DFT-PBE run on tetragonal strontium magnesium tungstate, 10 GPa (remark: doubtful) finished: harmonic average of the effective mass of holes over crystal directions = 1.887 m0
GLLB-SC run on rhombohedral Rb2SBr3I3 (R3m) finished: harmonic average of the effective mass of holes over crystal directions = 0.923 m0
DFT (LDA) run on orthorhombic caesium peroxide (Immm) finished: harmonic average of the effective mass of holes over crystal directions = 1.915 m0
DFT-PBEsol run on rhombohedral Li2Na3F5 (R-3m) (remark: doubtful) finished: harmonic average of the effective mass of holes over crystal directions = 3.008 m0